DFT-r2SCAN gives O vacancy near the amorphous SiO2/amorphous InGaZnO4 interface (model 2) (5.2 Å into the amorphous InGaZnO4 from interface 1, at a site bonded to 1 Ga + 1 In + 2 Zn) (remark: one site in one model; shallow levels aren't counted; a nearby site is lower; a lower state of another sort isn't counted; a lower structure may be missing) a stable charge q between the valence and conduction band edges of a-InGaZnO4 of 2 e. DFT-r2SCAN gives vacant O site near the boundary between non-crystalline HfO2 and non-crystalline InGaZnO4 (3.7 Å into the amorphous HfO2 from interface 1, at a site bonded to 4 Hf) (remark: one site in one model; shallow levels aren't counted; a lower structure may be missing) a stable charge q between the valence and conduction band edges of a-InGaZnO4 of 2 e.